Simulation summary

Within r2SCAN, a neutral vacant silicon site (site 6 of 7) in ordered Sn0.5Si3.5C (space group Cm, no. 8) (relative to the pure elements, supercell of 30 atoms) is found to have a defect formation enthalpy ΔH_f of 2.8 eV.
AgSnBi (10-11) (space group R-3m, no. 166) (11.5 Å thick layer) was studied in HSE06, where its electronic DOS in a window of about ±0.2 eV centered on the Fermi energy equals 0.330 states/eV per atom.
Mn substituting for Si in Cr3Si (space group Pm-3n) (1 in 8) was studied in r2SCAN, where its unit cell dimension a equals 4.487 Å, its average distance from the impurity site to the 12 nearest atoms equals 2.522 Å and its change in average atomic volume equals 0.489 %.
A neutral Cu vacancy in a sheet of CuF3 (32-atom cell) was studied in r2SCAN (remark: doubtful: two programs disagree under PBEsol), where its net μ_spin per cell equals 11 μ_B and its largest single-site spin moment (m_max) equals 1.202 μ_B.
LiPoO2Br (001) (space group P21/m, no. 11) (14.3 Å thick layer) was studied in PBEsol, where its calculated E_g equals 1.8 eV.
ordered Zr0.75Ti0.25As (11-20) (space group P3m1, no. 156) (7.5 Å thick layer) was studied in r2SCAN, where its surface energy σ equals 1.5 J m⁻².
The (010) surface of Mg2Zn2Se3Te (space group Cm) (8.3 Å film) was studied in r2SCAN+D3(BJ), where its surface energy σ equals 0.5 J m⁻².
Arsenic substituting for silicon (6-fold site) in Hf2Ni12Si7 (space group P-3, no. 147) (1 out of 14) was studied in r2SCAN+SOC (remark: doubtful: the average over energy may be far from the value at the Fermi level itself, and can even change the other way), where its electronic DOS in a window of about ±0.4 eV centered on the Fermi energy equals 0.492 states/eV per atom.
Within r2SCAN, Ca substituting for Ni in L12 Ni3Sn (space group Pm-3m) (16.7% Ca) is found to have an average distance from the impurity site to the 12 nearest atoms of 2.932 Å and a change in average atomic volume of 19.73 %.
Mn2Sn3Pb (space group Fmm2, no. 42) was studied in PBEsol, where its magnetization M equals 0.7 Bohr magnetons per atom.
Within PBEsol, TiMo6Co (space group C2/m) is found to have an electronic DOS in a window of about ±0.4 eV centered on the Fermi energy of 0.918 states/eV per atom, a spin polarization near the Fermi level of -3.64 % and a largest single-site spin moment (m_max) of 1.334 μ_B.
Within SOGGA, Ir substituting for Co in C15 TiCo2 (space group Fd-3m) (1 in 16) is found to have a substitutional energy of -0.3 eV.
Within r2SCAN, germanium substituting for gallium in TaNiGa (space group P31m, no. 157) (1 out of 9) is found to have a unit cell dimension a of 6.305 Å, a c lattice constant of 3.676 Å, an average distance from the impurity site to the 4 nearest atoms of 2.392 Å and a change in average atomic volume of 0.033 %.
A two-dimensional crystal of Ti3Se2 (space group I4/mmm, no. 139) (2-layer) was studied in rVV10, where its cleavage energy E_cl equals 0.5 J m⁻².
La2RuIr3 (10-10) (space group P63/mmc, no. 194) (4.7 Å thick layer) was studied in PBEsol, where its surface energy σ equals 1.7 J m⁻².
Phosphorus substituting for selenium (site 6 of 6) in TaW3Se6Te2 (space group P3m1, no. 156) (1 out of 18) was studied in MACE-MPA-0 (machine-learned potential) (remark: doubtful: it includes the strain energy of another functional's geometry), where its substitutional energy equals 1.0 eV.
Ge4S2SeTe (11-20) (space group R3m, no. 160) (3.9 Å thick layer) was studied in PBEsol, where its E_vac − E_VBM equals 5.0 eV.
Within r2SCAN+rVV10, a neutral vacant ruthenium site in Sc4RuCu2Zn (space group R-3m, no. 166) (relative to the pure elements, supercell of 32 atoms) is found to have a defect formation enthalpy ΔH_f of 2.0 eV.
Silicon substituting for gallium (site 3 of 6) in Ga6AlP6As (space group R3m, no. 160) (1 out of 18) was studied in PBEsol, where its substitutional energy equals 1.4 eV.
In3GaAl4Sb8 (space group Pm) was studied in r2SCAN, where its unit cell dimension a equals 7.736 Å, its cell parameter along the b axis equals 4.463 Å and its c lattice constant equals 14.79 Å.
Within r2SCAN, Zr4Ag3AuZn8 (space group Imm2) is found to have an average bond length from Ag to its 12 closest atoms of 2.889 Å.
Rb2TeCl2Br4 (101) (space group I4/m, no. 87) (6.1 Å thick layer) was studied in r2SCAN+D4, where its E_vac − E_VBM equals 6.3 eV.
A neutral vacant selenium site (site 2 of 3) in La3MnGaSe7 (space group P63, no. 173) (24-site supercell) was studied in HSE06 (remark: not the ground state), where its calculated widest DOS gap near the Fermi level E_F equals 2.103 eV, its calculated HOMO-LUMO gap equals 2.103 eV, its net μ_spin per cell equals 10 μ_B and its largest single-site spin moment (m_max) equals 4.524 μ_B.
K2HgGeSe4 (100) (space group I-42m, no. 121) (7.9 Å thick layer) was studied in HSE06, where its average nearest-neighbor distance ⟨d_NN⟩ equals 2.625 Å, its separation of the film's two opposite outermost atomic planes equals 6.924 Å and its shortest nearest-neighbor distance equals 2.357 Å.